methylated a-SiO2 slab modeling SiOCH, bearing 2.8 Si-CH3 groups and 1.4 OH groups per nm², reaction Ru(dmbd)(CO)3 → Ru(dmbd)(CO)2* + CO (Ru(dmbd)(CO)3 = tricarbonyl(2,3-dimethylbutadiene)ruthenium), supercell area 1.45 nm², p_gas = 10 Pa | transition-state theory on rev-vdW-DF2//r²SCAN+rVV10 (remark: this method missed its lab check on sticking probabilities; one patch of a glass that a learned potential made; the slab may have a lower form) | Arrhenius activation energy of the reaction from the adsorbed state at 250 °C: 1.54 eV | decadic logarithm of the rate coefficient in s⁻¹ for reaction out of the adsorbed state at 250 °C: -1.7 | log10(k_rev/s⁻¹) at 250 °C: 10.0 | lg of the reactive collision probability at the surface at 250 °C: -15.7
NH-functionalized TiN(111) with all sites of the next N plane taken by NH, reaction N-H* + HfCl4 → N-HfCl3* + HCl, supercell area 0.93 nm², p_gas = 10 Pa | transition-state theory on rev-vdW-DF2//r²SCAN+rVV10 (remark: this method missed its lab check on sticking probabilities) | Arrhenius activation energy of the reaction from the adsorbed state at 250 °C: 0.24 eV | decadic logarithm of the rate coefficient in s⁻¹ for reaction out of the adsorbed state at 250 °C: 10.6 | log10(k_rev/s⁻¹) at 250 °C: 7.0 | lg of the reactive collision probability at the surface at 250 °C: 0.0
pristine Ru(0001), reaction Ru(chd)(CO)3 → Ru(chd)(CO)2* + CO* (Ru(chd)(CO)3 = tricarbonyl(1,3-cyclohexadiene)ruthenium) at a full inhibitor layer of pyridine (bound by pyridine → pyridine*; 2.5 per nm²), supercell area 1.57 nm², p_gas = 10 Pa | transition-state theory on optB88-vdW//r²SCAN+rVV10 (remark: not checked against measurements; from a constrained structure, not a true saddle; the inhibitors move aside, over an unknown barrier; the rate leaves out the wait in a deeper state, so may be far too fast; the top may be a constrained point on the way into the layer; with estimated vibrations) | Arrhenius activation energy of the reaction from the adsorbed state at 250 °C: 1.38 eV | decadic logarithm of the rate coefficient in s⁻¹ for reaction out of the adsorbed state at 250 °C: -2.7 | log10(k_rev/s⁻¹) at 250 °C: -13.1 | lg of the reactive collision probability at the surface at 250 °C: -14.3
NH2/NH-terminated amorphous Si3N4 (4.3 NH2/nm², 4.3 NH/nm²), reaction N-H* + Ru(tmm)(CO)3 → N-Ru(CO)3(tmm·H)* (Ru(tmm)(CO)3 = tricarbonyl(trimethylenemethane)ruthenium) at a full inhibitor layer of 2,2,6,6-tetramethyl-3,5-heptanedione (enol) (bound by Hthd + NH2* → C11H19O2* + NH3; 1.7 per nm²), less one molecule per cell,, supercell area 1.16 nm², p_gas = 10 Pa | transition-state theory on ωB97M-V//r²SCAN+rVV10 (remark: not checked against measurements; from a constrained structure, not a true saddle; its edge-sharing tetrahedra may be unusually reactive; one patch of a glass that a learned potential made; the reference layer relaxed to a lower form; the slab has a lower form; the true top may be higher; with estimated vibrations) | Arrhenius activation energy of the reaction from the adsorbed state at 250 °C: 1.39 eV | decadic logarithm of the rate coefficient in s⁻¹ for reaction out of the adsorbed state at 250 °C: -0.2 | log10(k_rev/s⁻¹) at 250 °C: 4.9 | log10(r_fwd / s⁻¹) per site at 250 °C, reverse reaction neglected: -6.1
a-Al2O3 with an OH site density of 7.2 sites/nm², reaction O-H* + Mo(MeCp)(CO)2(NO) → O-Mo(CO)2(NO)* + MeCpH (Mo(MeCp)(CO)2(NO) = dicarbonyl(methylcyclopentadienyl)(nitrosyl)molybdenum), supercell area 1.11 nm², p_gas = 10 Pa | transition-state theory on r²SCAN+rVV10 (remark: this method missed its lab check on sticking probabilities; a higher saddle may lie on the way; crowded by its periodic images; one patch of a glass that a learned potential made; the slab has a lower form; with estimated vibrations) | Arrhenius activation energy of the reaction from the adsorbed state at 250 °C: 1.17 eV | log10 of the attempt frequency for reaction from the adsorbed state in s⁻¹ at 250 °C: 12.3 | decadic logarithm of the rate coefficient in s⁻¹ for reaction out of the adsorbed state at 250 °C: 1.1 | log10(k_rev/s⁻¹) at 250 °C: 10.8 | lg of the reactive collision probability at the surface at 250 °C: -8.9
bare W(110), reaction Hf(NMe2)4 → C8H23HfN4* + H* (by C-H scission; Hf(NMe2)4 = tetrakis(dimethylamido)hafnium) at a full inhibitor layer of N,N-dimethylaniline (bound by PhNMe2 → C8H10N* + ½ H2; 2.0 per nm²), 1.48 nm² cell, gas at 10 Pa | transition-state theory on rev-vdW-DF2//r²SCAN+rVV10 (remark: not checked against measurements; with estimated vibrations) | Arrhenius activation energy of the reaction from the adsorbed state at 250 °C: 1.28 eV | decadic logarithm of the rate coefficient in s⁻¹ for reaction out of the adsorbed state at 250 °C: -3.8 | log10(k_rev/s⁻¹) at 250 °C: 5.3 | lg of the reactive collision probability at the surface at 250 °C: -16.7